Calculations on SrYAu₂Zn₂ (P3̄m1) with PET-OMAD-S (machine-learned potential) (remark: without LO-TO splitting) yield a highest optical phonon frequency at Γ of 176 cm⁻¹. Calculations on Ba₇Ca (Fm3̄m) with HISS yield a DOS within ~0.4 eV of E_F of 1.403 states/eV per atom. With BLYP, we obtain for WCr(001) surface (Imma) (slab thickness = 4.3 Å) a DOS within ~0.2 eV of E_F of 1.127 states/eV per atom. Calculations on a titanium-on-tantalum substitution (Ti(Ta)) in Zr₂TaMoC₄ (P1) (1 in every 4 substituted) with r²SCAN+SOC (remark: doubtful: it includes the strain energy of another functional's geometry) yield a ΔE_sub of -0.54 eV. Calculations on layered perovskite NaLaTiO₄(100) surface (slab thickness = 7.5 Å) with HSE12s yield a calculated smallest direct gap of 4.895 eV. Calculations on neutral copper on the aluminum site (Cu(Al)) in Y₃Cu₂Al (P4/mmm) (24-atom cell, chemical potentials of the pure elements) with HSE06 (remark: doubtful: it includes the strain energy of another functional's geometry) yield a ΔE_f of 0.69 eV. With HSE06, we obtain for a cadmium-on-gold substitution (Cd(Au)) (5-fold site) in LaAu₃In₄ (P4/mmm) (1 in every 12 substituted) a ΔE_sub of 0.70 eV. Calculations on the (100) surface of Fe4CoPt3 (I4/mmm) (9.4 Å film) with r2SCAN yield a total magnetic moment per atom of 1.97 μB/atom.